Calculated properties

nitrogen-containing SiO2 on the (001) surface of silicon, Si atom (bonded to 2 O at 1.62 to 1.64 Å and 2 Si at 2.33 Å; 0.7 Å into the Si from the interface) in a stack by HSE06 ΔSCF (remark: atoms' shifts narrowly missed their lab check; one small model of the interface; the frozen core made Si's shifts 12% too large in test molecules) -> core-level shift (CLS) of Si 2p from its mean binding energy at interior sites of the silicon layer 1.72 eV
Si (silicon), In on a lattice site paired with Al on a lattice site, charge 0, atom: Si with 3 Si at 2.34 to 2.37 Å and 1 Al at 2.39 Å, 2.4 Å from the defect by HSE06 ΔSCF on r²SCAN geometries (remark: such values missed their lab check; one k-point can split like atoms by about 0.3 eV; the frozen core may make Si's shifts 10 to 20% too large) -> Si 2p core-electron binding energy shift (ΔCEBE) relative to the pristine lattice -0.39 eV
4H-SiC(11-20) with an overlayer of SiO2, Si atom (bonded to 4 O at 1.61 to 1.64 Å; 2.8 Å from the defect's centre; 5.1 Å into the amorphous SiO2 from the interface) at an O vacancy (charge +2; 4.0 Å into the amorphous SiO2 from the interface) in a stack by HSE06 ΔSCF (remark: atoms' shifts narrowly missed their lab check; one small model of the interface; the frozen core made Si's shifts 12% too large in test molecules; includes this model's interface dipole) -> Si 2p binding energy shift with respect to the average in the interior of defect-free 4H-SiC 3.67 eV
SiO2 on (110)-oriented Si0.75Ge0.25 strained to match the silicon lattice, Si atom (bonded to 1 Si at 2.33 Å and 3 Ge at 2.38 Å; 8.7 Å into the Si0.75Ge0.25 from the interface) in a stack by PBEsol ΔSCF on HSE06 geometries (remark: atoms' shifts narrowly missed their lab check; one small model of the interface; the frozen core made Si's shifts 12% too large in test molecules) -> Si 2p core-level shift with respect to the mean binding energy in the Si0.75Ge0.25 interior 0.02 eV, initial-state Si 2p CLS (vs. Si0.75Ge0.25 interior average) 0.07 eV, screening contribution to the Si 2p binding energy shift relative to the average in the Si0.75Ge0.25 interior -0.05 eV
Si4O5N2 on (001)-oriented Si, Si atom (bonded to 1 O at 1.67 Å, 1 H at 1.73 Å, 1 N at 1.75 Å and 2 Si at 2.36 to 2.41 Å; bonded to the added H; 0.8 Å into the Si from the interface) at interstitial H (charge -1; 1.9 Å into the Si from the interface) in a stack by PBEsol ΔSCF on HSE06 geometries (remark: atoms' shifts narrowly missed their lab check; one small model of the interface; the frozen core made Si's shifts 12% too large in test molecules) -> Si 2p BE shift vs. the same atom without the defect -0.85 eV, Si 2p core-level shift in the initial-state approximation, with respect to the same atom in the absence of the defect -0.74 eV, final-state contribution to the Si 2p core-level shift relative to the same atom without the defect -0.11 eV
La-doped HfO2/SiO2/Si(001), Si atom (bonded to 4 O at 1.59 to 1.66 Å; 1.7 Å into the amorphous SiO2 from the SiO2/HfO2 interface nearest the channel's lower face) in a stack by PBEsol ΔSCF on HSE06 geometries (remark: atoms' shifts narrowly missed their lab check; one small model of the interface; the frozen core made Si's shifts 12% too large in test molecules; includes this model's interface dipole) -> core-level shift (CLS) of Si 2p from its mean binding energy at interior sites of the silicon layer 3.81 eV, Si 2p binding-energy shift in the initial-state approximation, referenced to the mean line inside the silicon 1.73 eV, total minus initial-state Si 2p core-level shift (both relative to the mean line inside the Si) 2.08 eV
α-quartz silicon dioxide [P3221], interstitial Si, charge +4, atom: Si with 4 O at 1.56 to 1.75 Å and 1 Si at 2.62 Å, part of the defect by HSE06 ΔSCF on r²SCAN geometries (remark: such values missed their lab check; an unsure alignment; the frozen core may make Si's shifts 10 to 20% too large) -> Si 2p core-electron binding energy shift (ΔCEBE) relative to the pristine lattice 4.71 eV
SiO2/GaN structure with polar interfaces, Si atom (bonded to 3 O at 1.63 to 1.65 Å; 1.4 Å from the defect's centre; 3.6 Å into the amorphous SiO2 from the interface at the Ga face (0001) of GaN) at an O vacancy (charge 0; 3.6 Å into the amorphous SiO2 from the interface at the Ga face (0001) of GaN) in a stack by PBEsol ΔSCF on HSE06 geometries (remark: atoms' shifts narrowly missed their lab check; one small model of the interface; the frozen core made Si's shifts 12% too large in test molecules) -> Si 2p BE shift vs. the same atom without the defect -0.80 eV, Si 2p core-level shift in the initial-state approximation, with respect to the same atom in the absence of the defect -0.12 eV, final-state contribution to the Si 2p core-level shift relative to the same atom without the defect -0.68 eV